DFT results

formula & functional & q_Bader(ads) [e] & ΔΦ (after minus before adsorption) at one adsorbate per 1.35 nm² [eV] & maximum harmonic vibrational wavenumber of the adsorbate [cm-1] \\
\hline
cyclo-C(CHCH)CHCHCHCHCH adsorbed on Ru(10-15) & rev-vdW-DF2 & -0.82 & -0.63 & 3070 \\